Computed values

Within r2SCAN+rVV10, a free-standing (101) film of 8 cation layers cut from polar orthorhombic (Pca21) Hf0.5Zr0.5O2 (polar axis c, Hf and Zr in alternate planes, with 1 NH3 taken up on each face per 37 Å² cell) (remark: not checked against measurements; it may have no barrier to the lower form; only metastable) is found to have an effective coordination number in cation layer 7, counted from the positively polarized surface of 6.2 and an effective coordination number in cation layer 8, counted from the positively polarized surface of 5.6.